r2SCAN+rVV10 predicts that Cs$_5$HBr$_4$ (I4/mmm) has an ab-plane effective electron mass of 0.41 m_0 and a m$_e$*[001] of 3.7 m_0. r2SCAN+U gives KFeMo$_2$O$_8$ (P-3m1) an ab-plane effective electron mass of 2.2 m_0. DFT-r2SCAN gives NiAlIO$_6$ (P4$_2$nm) an ab-plane effective electron mass of 0.46 m_0 and a m$_e$*[001] of 0.42 m_0. DFT-r2SCAN predicts that AlAm$_3$O$_6$ (Cmc2$_1$) has a m$_e$*[001] of 14 m_0 and an effective electron mass in the a direction of 17 m_0. DFT-r2SCAN gives NZP-type KZP an ab-plane effective electron mass of 11 m_0 and a m$_e$*[001] of 5.4 m_0. DFT-r2SCAN gives Sm$_5$Ru$_2$O$_{12}$ (C2/m) an effective electron mass in the a direction of 4.6 m_0 and an electron effective mass along [010] of 17 m_0. DFT-r2SCAN gives LaAgZnAs$_2$ (P3m1) an ab-plane effective electron mass of 0.37 m_0 and a m$_e$*[001] of 0.28 m_0. r2SCAN+rVV10 gives RbK2Np3S8 (Cm) an electron effective mass along [010] of 1.9 m_0 and an effective electron mass in the a direction of 5.0 m_0.